{"compound": "C4H12BKO12Sr", "space_group": "#1", "method": "r²SCAN+SOC", "SOC-induced valence-band spin splitting [meV]": 0.00, "spin splitting Δ_CB [meV]": 0.00}
{"compound": "K3CaCd2F9", "space_group": "#164", "method": "DFT (r2SCAN)", "CBM effective mass [m_e]": 0.56}
{"compound": "Cu3Nb2O8", "space_group": "#2", "method": "DFT (r2SCAN)", "44 component of the elastic stiffness tensor in Voigt notation [GPa]": 33.3, "55 component of the elastic stiffness tensor in Voigt notation [GPa]": 37.1, "66 component of the elastic stiffness tensor in Voigt notation [GPa]": 58.8, "14 component of the elastic stiffness tensor in Voigt notation [GPa]": 7.6, "15 component of the elastic stiffness tensor in Voigt notation [GPa]": 43.5, "16 component of the elastic stiffness tensor in Voigt notation [GPa]": -13.7}
{"compound": "Cs2Mg3VF12", "space_group": "C2/m", "method": "r²SCAN+U shifted to the HSE06 gap", "threshold energy for direct absorption of 1 per micrometer [eV]": 4.95, "computed absorption onset relative to the band gap [eV]": 1.52, "threshold energy for direct absorption of 10 per micrometer [eV]": 5.02, "direct optical absorption coefficient α at λ = 589 nm [per μm]": 0.00, "maximum theoretical PV efficiency for a 0.5-micrometer-thick absorber (direct absorption only) [%]": 0.0}